HSE run on monoclinic Gd₂Ge₂O₇ (gadolinium digermanate) (C2/m, no. 12), (110) surface plane, 16.6 Å thin film finished: largest spin moment on one atom = 6.844 μB
r²SCAN run on GdLa2O3 (P-3m1) finished: bulk modulus = 134 GPa
PET-OMat-S (machine-learned potential) run on IrCo6Ni5 (Cmmm), Pd substituting for Co (next to 4 Co, 2 Ir and 6 Ni), 1 in 18 finished: substitution energy = 0.25 eV
WC run on orthorhombic BeZnS₂ (Pna2₁, no. 33), (100) surface plane, 15.5 Å thin film (remark: doubtful: it includes the strain energy of another functional's geometry) finished: surface energy = 0.67 J/m2
r²SCAN run on NbTi2Si2C5 (P3m1), neutral C vacancy (next to 3 Nb and 1 Si), 30-atom cell finished: mean outward shift of the defect site's first shell of neighbours = -0.182 Å, largest shift of a host atom = 0.196 Å
DFT-LDA run on cubic ZrNiCu₄ (F4̄3m, no. 216) (remark: doubtful: it includes the strain energy of another functional's geometry) finished: formation energy = -0.16 eV/atom
r²SCAN run on tetragonal Ta₃Ge₂ (P4/mbm, no. 127) finished: volume = 16.5 Å³/atom
SevenNet-l3i5 (machine-learned potential) run on Ti5Nb3C2N6 (Pm), neutral Nb vacancy (next to 1 C and 5 N), 32-atom cell, from the pure elements finished: formation energy = 2.43 eV
GGA-PBEsol run on SrAgIn2Sn (I4mm), (100) surface, 9.2 Å film finished: mean distance to the nearest neighbour = 2.907 Å, distance between the film's outermost nuclei = 7.298 Å, shortest distance between two atoms = 2.728 Å
r²SCAN run on rhombohedral Rh₂Cu₂Zn₃ (R3̄m, no. 166) finished: computed band gap = 0.00 eV
HSE run on cubic Li₂MgSi (F4̄3m, no. 216), nickel atom occupying a lithium lattice site (Ni_{Li}) (next to 4 Li and 4 Si), sublattice concentration 1/32 finished: computed gap between filled and empty levels = 0.000 eV
r²SCAN run on tetragonal Al (aluminium) (I4/mmm, no. 139) finished: lattice constant a = 2.797 Å, lattice constant c = 4.055 Å
r2SCAN+D3(BJ) run on AlB2-type magnesium diboride, zirconium atom occupying a magnesium lattice site (Zr_{Mg}), Zr doping level: 6.25% finished: density of states within about 0.4 eV of the Fermi level = 0.196 states/eV per atom
GGA-PBEsol run on CsHSe (P-1), neutral H interstitial, 36-atom cell finished: largest shift of a host atom = 0.581 Å
DFT-LDA run on cubic perovskite TlMnCl3 (Pm-3m), neutral Cl vacancy, 30-atom cell (remark: doubtful) finished: computed widest gap near the Fermi level = 1.773 eV, computed gap between filled and empty levels = 0.000 eV
PET-OMAD-S (machine-learned potential) run on orthorhombic BaSr₃SeTe₃ (Amm2, no. 38) finished: transverse speed of sound in a polycrystal = 2.044 km/s, elastic Debye temperature = 205.0 K
DFT-LDA run on MoCu4 (I4/mmm), (110) surface, 5.4 Å film finished: density of states within about 0.2 eV of the Fermi level = 0.756 states/eV per atom
GGA-PBEsol run on tetragonal Ga₂SiSe (I4̄2d, no. 122) finished: lowest optical phonon at the zone centre (negative if imaginary) = 67.11 cm⁻¹
GGA-PBEsol run on Ba3SrSn2Te6 (P1) (remark: doubtful) finished: electron effective mass = 0.29 m_e
r²SCAN run on Co3Pt4Cu (P4/mmm) finished: lattice constant a = 2.695 Å, lattice constant c = 14.73 Å, density = 15.84 g/cm³, mean distance to the nearest neighbour = 2.635 Å, shortest distance between two atoms = 2.616 Å
mBJ run on Ge2Mg2SeS2Te (Cm) finished: hole mass (harmonic mean over directions) = 0.327 m_e, median energy of the optical transitions = 3.592 eV
SevenNet-0 (machine-learned potential) run on tetragonal Ca₄In₂O (I4₁/amd, no. 141) (remark: doubtful: it relaxed to a cell whose proportions differ from the given one's by over 8%) finished: shear modulus (Hill average) = 19.94 GPa, Young's modulus (Hill average) = 51.65 GPa, elastic constant C11 = 75.63 GPa, elastic constant C12 = 39.31 GPa, elastic constant C13 = 27.48 GPa, elastic constant C33 = 50.59 GPa
HSE12s run on orthorhombic Ni₅As₂ (Ibam, no. 72), (110) surface plane, 10.3 Å thin film (remark: doubtful: it includes the strain energy of another functional's geometry) finished: surface energy = 1.35 J/m2
WC run on BaPd2InAl (P4/nmm), (100) surface, 9.1 Å film (remark: doubtful: it includes the strain energy of another functional's geometry) finished: surface energy = 0.93 J/m2
GGA-PBEsol run on rhombohedral MgLaSc₂Pd₄ (R3̄m, no. 166), titanium atom occupying a scandium lattice site (Ti_{Sc}), sublattice concentration 1/8 finished: density of states within about 0.4 eV of the Fermi level = 0.673 states/eV per atom
HSE12s run on tetragonal Nb₂PtPd₉ (P4/mmm, no. 123) finished: density of states within about 0.4 eV of the Fermi level = 0.331 states/eV per atom
r2SCAN+D3(BJ) run on SnSe₂ (stannic selenide), nanosheet finished: ionization potential = 6.37 eV
HSE run on rhombohedral Ge₂Si₅C₅Sn₂ (R3m, no. 160), neutral copper in an interstitial position (Cuᵢ), 42-atom supercell finished: density of states within about 0.4 eV of the Fermi level = 0.079 states/eV per atom
mBEEF run on Ta4Nb3N7 (P-6m2), C substituting for N (site 4 of 4), 3.57% C finished: computed gap between filled and empty levels = 0.000 eV
GGA-PBEsol run on orthorhombic plumbous chloride, (110) surface plane, 3.6 Å thin film finished: ionization potential = 6.60 eV
HSE run on orthorhombic HfNb₂Sb (Cmcm, no. 63), (001) surface plane, 3.6 Å thin film finished: computed band gap = 0.00 eV
r²SCAN run on In5Al3P7As (R3m), neutral In vacancy (site 2 of 5), 64-atom cell finished: mean outward shift of the defect site's first shell of neighbours = -0.124 Å, largest shift of a host atom = 0.199 Å